{"compound": "diffused junction in Si (N_P = 4×10²⁰ cm⁻³ in a 32 nm starting layer, substrate N_In = 5×10¹⁷ cm⁻³, T_anneal = 1188 °C, t_anneal = 0.001 s)", "method": "Our DFT code (PBEsol)", "R_□ [Ω/sq]": 161, "electrically active surface concentration [10¹⁹ cm⁻³]": 31.9}
{"compound": "34 nm P-doped Si (4×10²⁰ cm⁻³) on B-doped Si (5×10¹⁸ cm⁻³) after annealing at 1250 °C for 0.007 s with 3 times the interstitial concentration", "method": "VASP (LDA)", "R_□ [Ω/sq]": 126, "electrically active surface concentration [10¹⁹ cm⁻³]": 35.4}
{"compound": "40 nm As-doped Si (5×10²⁰ cm⁻³) on B-doped Si (1×10¹⁸ cm⁻³) after annealing at 1250 °C for 0.003 s with 5 times the interstitial concentration", "method": "VASP (LDA)", "R_□ [Ω/sq]": 133, "electrically active surface concentration [10¹⁹ cm⁻³]": 27.9}